[transition-state theory on RPBE//r²SCAN+rVV10] SiO2(101) (α-cristobalite) with 2.4 trimethylsiloxy groups and 2.4 OH per nm², reaction O-H* + ZnEt2 → O-ZnEt* + C2H6 (first ligand exchange), calculated in a cell of 1.63 square nanometers (remark: r2SCAN+rVV10 missed its lab check on barriers): log10 of the rate of crossing the barrier in s⁻¹ (from the gas at 1 Torr, per free site, 100 °C) = -27.1, log10 of the rate of crossing the barrier in s⁻¹ (from the gas at 1 Torr, per free site, 200 °C) = -21.5, log10 of the rate of crossing the barrier in s⁻¹ (from the gas at 1 Torr, per free site, 300 °C) = -17.9, log10 of the rate of crossing the barrier in s⁻¹ (from the gas at 1 Torr, per free site, 400 °C) = -15.3